Q: What does HSE06 ΔSCF on r²SCAN+rVV10 geometries give for a C atom (bonded to 3 H and C; one of 3 alike) of gaseous pivalic acid (tBuCOOH) (gas phase, single molecule)?
A: The core-level C 1s binding energy (from the vacuum level, calibrated to one measured line) is 290.71 eV and the core-level C 1s binding-energy shift (relative to C bonded to 4 H in gaseous CH4) is -0.13 eV.

Q: What does PBEsol ΔSCF on r²SCAN+rVV10 geometries give for a C atom (in C12H15HfO; bonded to 3 H and C; one of 2 alike) of the adsorbed product of the step O-Hf(MeCp)2(OMe)* + H2O + H2O → O-Hf(MeCp)2(OH)* + MeOH + H2O (earlier: Hf(MeCp)2Me(OMe) binds at O-H and loses Me as CH4) on α-cristobalite SiO2(101) with 4.9 single silanols per nm² (coverage 0.61 per nm²) (remark: its lab check passed, but had no case like this; the product may have lower forms)?
A: The core-level C 1s binding energy (from the vacuum level of the adsorbate-free surface, calibrated to one measured line) is 290.65 eV.

Task: estimate the PBEsol ΔSCF on r²SCAN+rVV10 geometries result for a C atom (bonded to H, C and N; one of 2 alike) of intact adsorbed 1,3-dimethylimidazol-2-ylidene on Ru(0001) slab with H adatoms in threefold fcc sites at full monolayer coverage (coverage = 0.99/nm2) (remark: its lab check passed, but had no case like this; at best metastable, as a reacted form is lower; the hole is probably overscreened in this small cell; a charge-transfer final state, so the main line may lie higher).
Answer: core-level C 1s binding energy (from the Fermi level, calibrated to one measured line) 285.94 eV

Q: What does RPBE ΔSCF on r²SCAN+rVV10 geometries give for a C atom (in C5HF6O2; bonded to H and 2 C) of reacted hexafluoroacetylacetone (enol) (split into C5HF6O2 (on Mo) and H (on O)) on Mo(110), with half a layer of O in threefold hollows (2×1) (coverage 0.89 per nm²) (remark: its lab check passed, but had no case like this; other products may be lower)?
A: The core-level C 1s binding energy (from the Fermi level, calibrated to one measured line) is 284.14 eV.

Task: estimate the r²SCAN ΔSCF on r²SCAN+rVV10 geometries result for a C atom (in C11H24N3Zr; bonded to 3 H and N; C-N 1.45 Å; one of 2 alike) of reacted ZrCp(NMe2)3 (turned into C11H24N3Zr (with H from the slab, on O)) on Si(100)-(2×1) with every dimer capped by one OH and one H, the OH groups aligned on one side of the row (coverage = 0.85/nm2) (remark: its lab check passed, but had no case like this; other products may be lower).
Answer: core-level C 1s binding energy (from the vacuum level of the adsorbate-free surface, calibrated to one measured line) 289.33 eV

Q: What does PBEsol ΔSCF on r²SCAN+rVV10 geometries give for a C atom (bonded to H and 2 C; C-C 1.38 to 1.48 Å) of intact adsorbed MgCp2 on O-covered Ir(111) (0.25 ML, fcc sites, 2×2) (coverage = 0.98/nm2) (remark: its lab check passed, but had no case like this; partly dissociated, with a bond stretched by over 18%)?
A: The core-level C 1s binding energy (from the Fermi level, calibrated to one measured line) is 283.82 eV.

Task: estimate the r²SCAN ΔSCF on r²SCAN+rVV10 geometries result for a C atom (in CH3AlCl; bonded to 3 H and Al) of the adsorbed product of the step O-H* + AlMe2Cl → O-AlMeCl* + CH4 on hydroxylated α-Al$_2$O$_3$(0001) surface with 15.3 bridging OH groups per nm² (coverage = 0.73/nm2) (remark: its lab check passed, but had no case like this; the product may have lower forms).
Answer: core-level C 1s binding energy (from the vacuum level of the adsorbate-free surface, calibrated to one measured line) 287.21 eV

Q: What does PBEsol ΔSCF on r²SCAN+rVV10 geometries give for a C atom (in C2H5; bonded to 2 H and C, and to Si of the surface) of reacted AlEt3 (split into C4H10Al (on Ge) and C2H5 (on Si)) on Si0.5Ge0.5(100)-(2×1), with one H on each dimer atom (coverage 0.82 per nm²) (remark: its lab check passed, but had no case like this; one random arrangement of the alloy; other products may be lower)?
A: The core-level C 1s binding energy (from the vacuum level of the adsorbate-free surface, calibrated to one measured line) is 289.47 eV.

Task: estimate the RPBE ΔSCF on r²SCAN+rVV10 geometries result for a C atom (bonded to H, 2 C and Hf; one of 10 alike) of gaseous dichlorobis(cyclopentadienyl)hafnium (HfCp2Cl2) (isolated molecule) (remark: its lab check passed, but lacked some of these elements).
Answer: core-level C 1s binding energy (from the vacuum level, calibrated to one measured line) 290.43 eV and core-level C 1s binding-energy shift (relative to C bonded to 4 H in gaseous CH4) -0.41 eV

Task: estimate the r²SCAN ΔSCF on r²SCAN+rVV10 geometries result for a C atom (in C8H23N4Zr; bonded to H and N, and to 3 W of the surface) of reacted Zr(NMe2)4 (split into C8H23N4Zr (on W) and H (on W)) on bare W(110) (coverage 0.88 per nm²) (remark: its lab check passed, but had no case like this; other products may be lower).
Answer: core-level C 1s binding energy (from the Fermi level, calibrated to one measured line) 284.28 eV

Q: What does r²SCAN ΔSCF on r²SCAN+rVV10 geometries give for a C atom (bonded to 3 H and O) of intact adsorbed SiMe3(OMe) on bare NiSi(010), in the setting Pnma, whose b is the shortest axis (coverage 0.89 per nm²) (remark: its lab check passed, but had no case like this; the thin slab distorts; the surface is metastable, as it has a lower form)?
A: The core-level C 1s binding energy (from the Fermi level, calibrated to one measured line) is 286.89 eV.

Q: What does r²SCAN ΔSCF on r²SCAN+rVV10 geometries give for a C atom (bonded to 3 H and C; one of 4 alike) of gaseous tetrakis(ethylmethylamido)hafnium (Hf(NEtMe)4) (gas phase, single molecule) (remark: its lab check passed, but lacked some of these elements)?
A: The core-level C 1s binding energy (from the vacuum level, calibrated to one measured line) is 290.10 eV, the core-level C 1s binding-energy shift (relative to C bonded to 4 H in gaseous CH4) is -0.74 eV, the initial-state part of the C 1s shift (relative to C bonded to 4 H in gaseous CH4) is 0.11 eV and the final-state (screening) part of the C 1s shift (relative to C bonded to 4 H in gaseous CH4) is -0.85 eV.